DFT results

[ωB97M-V//ωB97X-D3(BJ)] the gas-phase dissociative electron attachment e⁻ + TeCl(NHMe) → TeCl + NHMe⁻ (remark: not checked against measurements): thermodynamic threshold (T = 0 K) = 1.75 eV
[ωB97M-V//ωB97X-D3(BJ)] gas-phase dissociative electron attachment e⁻ + AlCl2(OtBu) → AlCl(OtBu)⁻ + Cl (remark: not checked against measurements): thermodynamic threshold (T = 0 K) = 3.08 eV
[B2GP-PLYP-D3(BJ)//ωB97X-D3(BJ)] the gas-phase dissociative ionization e⁻ + RhMe(CO)3 → Rh(CO)3⁺ + CH3 + 2 e⁻ (remark: not checked against measurements): thermodynamic threshold (T = 0 K) = 10.02 eV
[B2GP-PLYP-D3(BJ)//ωB97X-D3(BJ)] reaction Cu(NH2)2(g) + e⁻ → Cu(NH2)⁺(g) + NH2⁻(g) + e⁻ (remark: not checked against measurements; the double hybrid and the other functionals disagree): thermodynamic threshold (T = 0 K) = 9.21 eV
[B2GP-PLYP-D3(BJ)//ωB97X-D3(BJ)] gas-phase dissociative electron attachment e⁻ + HfCp(NH2)2 → Hf(NH2)2⁻ + Cp (remark: not checked against measurements): thermodynamic threshold (T = 0 K) = 4.33 eV
[CCSD(T)//ωB97X-D3(BJ)] O⁻ production by DEA to gas-phase MnOF with MnF as the neutral fragment (remark: not checked against measurements): thermodynamic threshold (T = 0 K) = 2.57 eV
[r²SCAN-D4//ωB97X-D3(BJ)] the gas-phase ion-pair formation e⁻ + AlO(OH) → Al(OH)⁺ + O⁻ + e⁻ (remark: not checked against measurements): thermodynamic threshold (T = 0 K) = 11.76 eV
[r²SCAN-D4//ωB97X-D3(BJ)] the gas-phase ion-pair formation e⁻ + GeMe3(NCO) → GeMe3⁺ + NCO⁻ + e⁻ (remark: not checked against measurements): thermodynamic threshold (T = 0 K) = 7.38 eV
[CCSD(T)//ωB97X-D3(BJ)] the gas-phase dissociative electron attachment e⁻ + RhCl2(OH) → RhCl2 + OH⁻ (remark: not checked against measurements; some of this molecule's thresholds have a large triples correction; a ground state's spin is unsure): thermodynamic threshold (T = 0 K) = 0.52 eV
[PBE0-D3(BJ)//ωB97X-D3(BJ)] gas-phase dissociative ionization e⁻ + HfCl3(NHMe) → HfCl2(NHMe) + Cl⁺ + 2 e⁻ (remark: not checked against measurements): thermodynamic threshold (T = 0 K) = 18.21 eV
[PBE0-D3(BJ)//ωB97X-D3(BJ)] gas-phase dissociative ionization e⁻ + Zr(iPr)Cl3 → Zr(iPr)Cl2⁺ + Cl + 2 e⁻ (remark: not checked against measurements): thermodynamic threshold (T = 0 K) = 11.52 eV
[CCSD(T)//ωB97X-D3(BJ)] the gas-phase ion-pair formation e⁻ + COCl2 → CCl2⁺ + O⁻ + e⁻ (remark: not checked against measurements): thermodynamic threshold (T = 0 K) = 14.94 eV
[PBE0-D3(BJ)//ωB97X-D3(BJ)] the gas-phase dissociative electron attachment e⁻ + SnMe3F → SnMe2F + CH3⁻ (remark: not checked against measurements): thermodynamic threshold (T = 0 K) = 2.95 eV
[B2GP-PLYP-D3(BJ)//ωB97X-D3(BJ)] gas-phase dissociative ionization e⁻ + InMe(dmp) → InMe⁺ + dmp + 2 e⁻, dmp: 3-dimethylaminopropyl (remark: not checked against measurements): thermodynamic threshold (T = 0 K) = 8.84 eV
[r²SCAN-D4//ωB97X-D3(BJ)] CoOF⁻ formation by electron attachment to gas-phase CoOF2 with loss of a neutral fluorine atom (remark: not checked against measurements): thermodynamic threshold (T = 0 K) = 0.86 eV
[PBE0-D3(BJ)//ωB97X-D3(BJ)] gas-phase electron-impact dissociative ionization e + HfCl4(OH2) → HfCl3(OH2)⁺ + Cl + 2e (remark: not checked against measurements): thermodynamic threshold (T = 0 K) = 11.16 eV